Computed values

| Crystal | Space group | Case | Functional | Remark | Formation energy E_f [eV] |
|---|---|---|---|---|---|
| Al₂GaZr | P4/mmm | neutral V_Al, pure-element reservoirs, 32-atom supercell | MACE-MPA-0 (machine-learned potential) | - | 0.79 |
| Al₄As₃Ga₃P₄ | R3m | neutral As_Ga (site 1 of 3), pure-element reservoirs, 42-atom supercell | PBEsol | - | 2.23 |
| ScNbRuRh | F-43m | neutral Sc-on-Rh antisite, 32-atom cell, from the pure elements | LDA | doubtful: it includes the strain energy of another functional's geometry | 1.21 |
| Chevrel-phase BiMo₆Se₈ | - | neutral V_Se (3-fold site), pure-element reservoirs, 30-atom supercell | MACE-MPA-0 (machine-learned potential) | - | 2.40 |
| FeNbRu₂ | P4/mmm | neutral V_Ru, pure-element reservoirs, 32-atom supercell | PBEsol | - | 1.83 |
| Al₂GaN₄Y | Pm | neutral V_N (next to 1 Al, 2 Ga and 1 Y), pure-element reservoirs, 32-atom supercell | LDA | doubtful: it includes the strain energy of another functional's geometry | 3.51 |
| Cd₃SSe₃Zn | Amm2 | neutral V_Cd (next to 1 S and 3 Se), pure-element reservoirs, 32-atom supercell | PET-OMAD-S (machine-learned potential) | - | 3.33 |
| MgV2HfO6 | R3 | neutral O vacancy (site 1 of 2), 40-atom cell, from the pure elements | HSE06 | doubtful: it includes the strain energy of another functional's geometry | 6.40 |